Relaxed structures from a DFT study of Ga on In's site at the In core of the 90° Shockley partial in InP (F-43m)

They can include metastable forms and reference structures, such as a clean host or a free molecule. Learned potentials proposed many of the starting structures, and made any amorphous part.

The defect in the dipole's cell (GaIn287P288, charge -2), relaxed in r2SCAN:
576
Lattice="20.4103 -20.5032 0.021 22.9027 20.5032 -0.0398 0 0 16.707" pbc="T T T"
P 21.242 -17.516 0.046
In 23.634 -16.654 0.035
P 16.284 -14.087 0.033
P 23.522 -14.094 0.017
In 18.702 -13.236 0.025
P 11.414 -10.665 0.037
P 18.674 -10.671 0.014
In 13.84 -9.799 0.013
In 21.09 -9.821 0.005
In 8.951 -6.363 0.028
In 30.713 -6.434 -0.005
P 37.693 -3.919 0.013
P 8.856 -3.807 0.029
In 3.972 -2.985 0.037
P 39.777 -0.447 0.001
P 36.894 2.937 0.033
P 7.974 2.984 -0.004
In 17.341 3.91 0.008
In 39.303 3.852 0.014
P 24.598 6.425 -0.017
P 31.886 6.355 0.025
P 17.442 6.451 -0.011
In 12.676 7.21 -0.015
In 19.831 7.294 -0.014
In 27.022 7.265 -0.012
In 34.309 7.251 0.009
P 12.66 9.757 -0.019
P 19.835 9.842 -0.002
P 27.052 9.828 -0.006
In 15.043 10.631 0.011
In 22.235 10.694 -0.006
In 29.474 10.684 0.006
P 22.183 13.247 0.004
P 29.441 13.248 -0.004
In 17.391 14.041 -0.003
In 24.588 14.1 -0.002
P 24.466 16.654 0.001
In 19.641 17.498 0.001
P 3.587 -0.443 0.112
In 1.177 0.435 0.083
In 8.193 0.406 0.051
P 14.94 3.165 0.097
In 31.886 3.768 0.063
P 15.006 13.176 0.053
In 33.203 -3.083 0.221
In 14.551 0.623 0.208
P 33.947 -0.615 0.838
In 12.073 0.627 1.472
P 35.971 -0.615 1.812
P 12.753 -3.715 1.938
P 29.996 -0.498 1.915
In 12.67 -6.295 2.041
P 27.216 -3.865 2.041
In 29.618 -3.043 2.041
P 22.935 -0.425 2.037
In 25.378 0.447 1.955
P 25.704 2.994 2.038
P 11.588 3.114 2.009
In 28.167 3.816 2.039
In 6.772 3.896 2.046
Ga 13.801 3.945 2.035
In 9.072 7.278 2.027
P 17.636 -17.506 2.135
In 20.042 -16.648 2.13
P 19.915 -14.092 2.113
P 27.089 -14.061 2.071
In 15.026 -13.271 2.12
In 22.321 -13.241 2.102
P 15.032 -10.686 2.108
P 22.285 -10.683 2.091
P 29.45 -10.685 2.067
In 31.865 -9.912 2.071
In 10.214 -9.762 2.128
In 17.458 -9.823 2.104
In 24.685 -9.822 2.084
P 31.846 -7.378 2.066
P 17.51 -7.254 2.102
P 24.716 -7.267 2.074
P 10.23 -7.174 2.115
In 19.937 -6.403 2.088
In 27.119 -6.422 2.064
P 5.229 -3.822 2.135
P 20.089 -3.842 2.086
In 36.511 -3.125 2.116
In 22.513 -2.965 2.057
In 15.276 -2.919 2.062
P 15.91 -0.434 2.114
In 18.281 0.432 2.101
In 40.857 0.444 2.113
P 4.412 2.976 2.097
P 18.507 2.988 2.073
In 35.545 3.707 2.1
In 20.898 3.864 2.072
P 13.848 6.32 2.071
P 35.505 6.314 2.088
P 21.003 6.421 2.078
P 28.243 6.388 2.067
In 16.223 7.233 2.078
In 30.678 7.24 2.114
In 23.407 7.282 2.078
P 16.232 9.781 2.094
P 23.435 9.84 2.086
P 30.704 9.824 2.095
In 18.619 10.662 2.09
In 25.848 10.694 2.087
P 18.57 13.216 2.103
P 25.812 13.255 2.091
In 20.958 14.086 2.091
In 28.229 14.121 2.093
P 20.83 16.64 2.097
In 23.218 17.507 2.084
P 22.857 20.057 2.092
In 34.227 -6.548 2.19
In 7.649 -2.92 2.16
In 4.813 0.431 2.176
P 33.024 2.88 2.209
P 34.165 -4.018 2.342
P 7.261 -0.38 2.276
In 32.311 0.401 2.518
P 12.317 -0.408 3.853
In 28.813 0.415 3.977
P 14.859 3.039 3.994
P 30.624 -4.093 4.109
P 23.667 -3.849 4.144
In 26.073 -2.988 4.123
In 11.643 -2.876 4.094
P 26.423 -0.442 4.094
P 39.563 -0.437 4.119
In 37.068 0.407 4.123
P 29.35 2.938 4.149
P 7.924 3.102 4.138
In 17.276 3.844 4.129
In 10.321 3.935 4.091
In 24.508 3.853 4.139
P 10.264 6.474 4.114
In 12.673 7.245 4.134
P 12.652 9.786 4.144
P 21.237 -17.521 4.216
In 23.635 -16.664 4.206
P 16.272 -14.107 4.204
P 23.508 -14.109 4.191
In 18.691 -13.251 4.198
In 25.902 -13.256 4.177
P 11.419 -10.68 4.207
P 18.671 -10.687 4.188
P 25.85 -10.705 4.171
In 28.248 -9.88 4.159
In 13.831 -9.769 4.188
In 21.084 -9.834 4.18
P 21.13 -7.274 4.171
P 28.238 -7.341 4.154
P 13.858 -7.181 4.162
In 30.655 -6.611 4.159
In 16.306 -6.361 4.188
In 23.535 -6.405 4.159
In 9.031 -6.241 4.21
P 37.666 -3.88 4.244
P 16.428 -3.796 4.19
P 9.07 -3.634 4.216
In 3.935 -2.993 4.21
In 18.896 -2.962 4.171
P 3.542 -0.449 4.204
P 19.361 -0.431 4.227
In 1.13 0.427 4.203
In 21.791 0.439 4.161
In 14.703 0.451 4.162
P 22.084 2.991 4.152
P 36.847 2.965 4.176
In 39.282 3.83 4.169
P 17.408 6.399 4.168
P 24.618 6.417 4.156
P 31.873 6.362 4.224
In 34.311 7.23 4.182
In 19.8 7.265 4.165
In 27.043 7.27 4.159
P 19.817 9.821 4.179
P 27.082 9.842 4.167
In 15.051 10.607 4.19
In 22.216 10.684 4.173
In 29.505 10.725 4.181
P 15.021 13.139 4.235
P 22.165 13.24 4.182
P 29.511 13.308 4.173
In 17.376 14.071 4.196
In 24.568 14.093 4.175
P 24.434 16.648 4.176
In 19.611 17.524 4.173
In 31.844 3.781 4.287
In 32.919 -3.148 4.409
In 8.378 0.58 4.402
P 32.198 -0.659 4.923
In 10.857 0.588 5.668
P 30.159 -0.672 5.856
P 29.448 -10.696 6.248
In 27.094 -6.461 6.244
P 27.154 -3.91 6.221
P 20.098 -3.848 6.248
In 29.555 -3.164 6.181
In 22.523 -2.977 6.243
P 22.947 -0.439 6.246
In 40.778 0.423 6.235
In 25.359 0.451 6.226
P 11.445 3.036 6.179
P 18.456 2.989 6.226
P 25.691 2.997 6.236
In 20.871 3.845 6.227
In 28.141 3.836 6.227
In 13.829 3.866 6.178
P 13.842 6.418 6.23
P 20.996 6.406 6.247
In 9.071 7.266 6.214
In 23.404 7.266 6.242
P 22.833 20.075 6.24
P 17.598 -17.518 6.303
In 20.012 -16.669 6.298
P 19.898 -14.107 6.29
P 27.088 -14.077 6.274
In 22.305 -13.258 6.28
In 15.065 -13.233 6.296
P 15.049 -10.66 6.272
P 22.269 -10.697 6.271
In 31.86 -9.908 6.258
In 10.22 -9.775 6.298
In 17.473 -9.816 6.276
In 24.668 -9.838 6.256
P 31.834 -7.374 6.267
P 17.523 -7.253 6.262
P 24.69 -7.285 6.251
P 10.232 -7.184 6.293
In 34.222 -6.534 6.331
In 19.947 -6.404 6.26
In 12.669 -6.296 6.273
P 5.205 -3.85 6.284
P 12.74 -3.709 6.275
In 36.441 -2.99 6.318
In 7.614 -2.925 6.28
In 15.241 -2.887 6.29
P 36.049 -0.455 6.251
P 7.001 -0.436 6.329
In 4.634 0.421 6.319
In 18.112 0.442 6.294
P 4.405 2.98 6.273
In 35.63 3.821 6.306
In 6.785 3.877 6.253
P 28.238 6.402 6.254
P 35.552 6.394 6.272
In 16.234 7.258 6.26
In 30.673 7.255 6.305
P 16.239 9.804 6.286
P 23.431 9.826 6.254
P 30.703 9.833 6.276
In 18.623 10.683 6.267
In 25.844 10.677 6.255
P 18.567 13.234 6.287
P 25.802 13.237 6.256
In 20.953 14.109 6.266
In 28.216 14.099 6.254
P 20.815 16.664 6.267
In 23.204 17.526 6.259
P 34.146 -4.013 6.418
P 15.643 -0.342 6.39
P 33.191 2.968 6.362
In 33.626 0.454 6.692
P 10.581 -0.438 8.04
In 29.175 0.394 8.14
P 26.65 -0.442 8.227
In 25.892 -13.221 8.348
P 25.857 -10.676 8.345
In 28.261 -9.854 8.335
P 28.258 -7.313 8.335
P 13.891 -7.229 8.338
In 30.661 -6.507 8.347
In 23.54 -6.402 8.345
P 30.658 -3.975 8.311
P 16.474 -3.826 8.338
P 23.685 -3.841 8.334
In 18.923 -2.979 8.342
In 26.098 -2.965 8.317
In 11.27 -2.906 8.269
P 19.356 -0.445 8.33
In 21.763 0.444 8.313
P 29.406 2.95 8.284
P 7.946 2.979 8.332
P 22.058 2.994 8.322
P 14.997 3.116 8.309
In 10.304 3.894 8.277
In 17.373 3.909 8.335
In 24.485 3.859 8.32
P 10.261 6.439 8.298
P 24.6 6.416 8.337
P 17.443 6.451 8.347
In 12.662 7.252 8.318
In 19.831 7.297 8.338
In 27.027 7.255 8.345
P 12.651 9.789 8.324
P 27.054 9.819 8.349
In 22.234 10.701 8.342
P 22.178 13.255 8.347
In 24.582 14.106 8.343
P 24.456 16.66 8.337
P 21.227 -17.523 8.384
In 23.623 -16.667 8.376
P 16.276 -14.102 8.388
P 23.509 -14.108 8.366
In 18.691 -13.245 8.382
P 11.419 -10.68 8.392
P 18.669 -10.678 8.37
In 13.84 -9.803 8.368
In 21.084 -9.827 8.362
P 21.129 -7.264 8.355
In 8.95 -6.371 8.383
In 16.327 -6.384 8.351
P 37.63 -3.854 8.409
P 8.853 -3.815 8.383
In 3.963 -2.981 8.379
P 3.55 -0.442 8.44
P 39.671 -0.434 8.352
In 37.192 0.341 8.436
In 1.124 0.423 8.382
In 8.194 0.404 8.4
P 36.864 2.928 8.377
In 31.892 3.76 8.442
In 39.269 3.829 8.365
P 31.889 6.35 8.388
In 34.319 7.229 8.377
P 19.837 9.846 8.35
In 15.039 10.653 8.372
In 29.475 10.676 8.367
P 14.988 13.194 8.42
P 29.44 13.241 8.351
In 17.354 14.106 8.367
In 19.591 17.524 8.356
In 33.005 -3.068 8.492
In 14.541 0.606 8.54
P 33.655 -0.707 8.871
In 12.06 0.596 9.824
P 12.751 -3.719 10.29
P 29.987 -0.517 10.347
In 25.4 0.435 10.315
P 27.091 -14.063 10.423
P 22.283 -10.69 10.446
P 29.456 -10.682 10.42
In 31.869 -9.889 10.429
In 24.682 -9.83 10.44
P 31.856 -7.359 10.422
P 24.708 -7.276 10.432
In 19.937 -6.4 10.444
In 27.11 -6.433 10.423
In 12.669 -6.299 10.394
P 27.198 -3.88 10.412
P 20.09 -3.838 10.442
In 29.598 -3.052 10.408
In 22.519 -2.964 10.418
In 15.274 -2.919 10.412
P 22.945 -0.424 10.393
In 18.274 0.432 10.448
In 40.866 0.432 10.429
P 4.402 2.975 10.443
P 11.433 3.04 10.37
P 18.5 2.989 10.425
P 25.705 2.987 10.396
In 28.175 3.8 10.397
In 6.765 3.893 10.395
In 13.793 3.946 10.395
In 20.894 3.862 10.421
P 21.004 6.419 10.427
P 28.248 6.376 10.423
P 13.847 6.478 10.426
In 9.073 7.282 10.381
In 16.248 7.28 10.434
In 23.407 7.283 10.426
P 23.435 9.842 10.433
In 18.629 10.691 10.437
In 25.847 10.697 10.435
P 18.572 13.239 10.441
P 25.81 13.259 10.436
In 20.96 14.101 10.435
In 28.226 14.125 10.442
P 20.83 16.65 10.428
In 23.216 17.512 10.424
P 22.872 20.06 10.424
P 17.626 -17.513 10.482
In 20.032 -16.658 10.476
P 19.916 -14.098 10.464
In 15.024 -13.278 10.478
In 22.32 -13.248 10.455
P 15.034 -10.689 10.463
In 10.216 -9.772 10.482
In 17.457 -9.819 10.458
P 10.229 -7.181 10.469
P 17.508 -7.247 10.456
In 34.22 -6.441 10.541
P 5.224 -3.818 10.479
In 7.646 -2.917 10.509
In 36.485 -2.881 10.505
P 15.901 -0.431 10.463
P 36.035 -0.4 10.55
In 4.796 0.429 10.505
In 35.578 3.657 10.492
P 35.515 6.287 10.454
In 30.687 7.222 10.483
P 16.244 9.822 10.452
P 30.707 9.81 10.455
P 34.152 -3.915 10.623
P 7.25 -0.377 10.62
P 33.055 2.835 10.561
In 32.399 0.312 10.777
P 12.323 -0.418 12.214
In 11.642 -2.882 12.449
In 28.818 0.417 12.372
In 37.414 0.416 12.445
P 23.514 -14.108 12.544
In 25.909 -13.255 12.53
P 18.68 -10.673 12.541
P 25.86 -10.702 12.525
In 28.258 -9.872 12.512
In 13.831 -9.77 12.54
In 21.093 -9.825 12.533
P 21.135 -7.267 12.526
P 28.251 -7.333 12.511
P 13.856 -7.181 12.516
In 30.668 -6.592 12.514
In 16.304 -6.355 12.542
In 23.54 -6.401 12.517
P 30.651 -4.075 12.475
P 37.702 -3.869 12.541
P 16.421 -3.787 12.548
P 23.674 -3.846 12.508
In 18.89 -2.958 12.524
In 26.082 -2.988 12.498
P 26.425 -0.443 12.471
In 1.148 0.432 12.538
In 14.717 0.411 12.544
In 21.784 0.443 12.507
P 29.36 2.937 12.514
P 14.919 2.983 12.489
P 22.072 2.995 12.509
P 7.888 3.104 12.507
In 17.308 3.841 12.507
In 10.278 3.941 12.47
In 24.499 3.854 12.488
In 39.31 3.857 12.534
P 17.41 6.398 12.519
P 24.615 6.419 12.506
P 10.265 6.481 12.471
In 34.316 7.221 12.53
In 12.662 7.293 12.515
In 19.803 7.265 12.514
In 27.039 7.274 12.504
P 12.649 9.828 12.515
P 19.823 9.82 12.52
P 27.079 9.846 12.517
In 15.05 10.651 12.541
In 22.22 10.686 12.521
In 29.503 10.727 12.531
P 22.169 13.24 12.523
P 29.507 13.311 12.523
In 17.389 14.093 12.535
In 24.571 14.096 12.522
P 24.438 16.65 12.518
In 19.656 17.522 12.533
P 21.239 -17.517 12.566
In 23.64 -16.665 12.561
P 16.297 -14.084 12.56
In 18.709 -13.235 12.55
P 11.42 -10.686 12.562
In 9.028 -6.24 12.559
P 9.066 -3.632 12.567
In 3.937 -2.99 12.558
P 3.557 -0.445 12.551
P 19.353 -0.426 12.577
P 39.834 -0.434 12.577
P 36.913 2.967 12.578
In 31.88 3.717 12.641
P 31.888 6.319 12.586
P 15.021 13.187 12.575
In 32.952 -3.109 12.73
In 8.37 0.586 12.749
P 32.285 -0.623 13.365
In 10.854 0.59 14.018
P 30.217 -0.635 14.245
In 29.61 -3.122 14.546
P 36.245 -0.465 14.54
P 11.443 3.038 14.533
P 19.917 -14.09 14.644
P 27.093 -14.068 14.634
In 15.074 -13.223 14.643
In 22.323 -13.244 14.634
P 15.052 -10.651 14.626
P 22.284 -10.685 14.624
P 29.459 -10.679 14.606
In 31.87 -9.884 14.637
In 10.217 -9.77 14.645
In 17.476 -9.81 14.627
In 24.683 -9.824 14.609
P 24.711 -7.27 14.606
P 31.858 -7.343 14.629
P 10.229 -7.18 14.644
P 17.523 -7.248 14.614
In 19.947 -6.401 14.613
In 27.117 -6.443 14.6
In 12.667 -6.294 14.628
P 27.205 -3.891 14.588
P 5.203 -3.846 14.637
P 20.093 -3.845 14.601
P 12.736 -3.707 14.634
In 22.516 -2.974 14.596
In 36.533 -3.014 14.627
In 7.613 -2.922 14.634
P 22.927 -0.434 14.598
In 25.33 0.463 14.572
In 40.967 0.455 14.643
P 4.405 2.985 14.638
P 18.454 2.989 14.616
P 25.686 3.007 14.586
In 20.868 3.848 14.596
In 6.784 3.885 14.634
In 13.83 3.862 14.614
In 28.134 3.856 14.566
P 13.844 6.415 14.584
P 20.995 6.409 14.601
P 28.234 6.417 14.603
P 35.56 6.409 14.632
In 9.076 7.28 14.572
In 16.234 7.261 14.608
In 23.402 7.269 14.593
In 30.675 7.252 14.641
P 16.24 9.808 14.625
P 23.429 9.829 14.607
P 30.702 9.832 14.624
In 18.631 10.668 14.61
In 25.843 10.681 14.605
P 18.588 13.216 14.614
P 25.8 13.241 14.608
In 20.973 14.093 14.62
In 28.214 14.104 14.606
P 20.853 16.643 14.622
In 23.238 17.517 14.62
P 22.966 20.073 14.635
P 17.635 -17.505 14.672
In 20.04 -16.65 14.66
In 34.245 -6.497 14.686
In 15.238 -2.892 14.661
P 7.004 -0.432 14.684
In 4.635 0.424 14.676
In 18.116 0.442 14.653
In 35.675 3.842 14.653
P 34.202 -3.956 14.763
P 15.653 -0.35 14.776
P 33.249 2.922 14.75
In 33.913 0.43 15.064
P 10.588 -0.417 16.404
In 29.116 0.433 16.454
In 11.271 -2.89 16.63
P 26.619 -0.428 16.572
In 37.374 0.391 16.618
P 29.395 2.976 16.628
In 10.338 3.898 16.649
In 25.904 -13.199 16.705
P 25.878 -10.65 16.7
In 28.284 -9.817 16.69
P 21.134 -7.259 16.706
P 28.307 -7.265 16.69
P 13.889 -7.226 16.692
In 16.327 -6.389 16.707
In 23.544 -6.397 16.695
P 30.793 -3.872 16.675
P 16.475 -3.834 16.699
P 23.688 -3.836 16.682
In 18.919 -2.981 16.696
In 26.099 -2.957 16.66
P 19.354 -0.448 16.689
In 21.754 0.449 16.668
P 22.064 2.997 16.682
In 24.486 3.869 16.671
P 10.262 6.442 16.652
